{"formula": "LuCmTe3", "sg": "Cmcm, No. 63", "xc": "r²SCAN+rVV10", "m_e* along a [m₀]": 0.31, "c-axis electron effective mass [m₀]": 0.77, "electron effective mass along b [m₀]": 1.1}
{"formula": "N-wollastonite (YSiO2N)", "sg": "C2/c, No. 15", "xc": "DFT-r2SCAN", "N 2p orbital occupancy per atom": 4.5, "band center ε_2p − E_VBM of occupied N states [eV]": -1.90}
{"formula": "RhCa2N2", "sg": "I4/mmm, No. 139", "xc": "DFT-r2SCAN", "magnetic moment per atom [μ_B/atom]": 0.00}
{"formula": "CuRh3", "sg": "I4/mmm, No. 139", "xc": "DFT-r2SCAN", "formation enthalpy [eV per atom]": 0.03}